Calculated properties

## wurtzite SiC, initial structure: wurtzite
LDA results
relative total energy (P63mc phase taken as zero): 3.29 meV/atom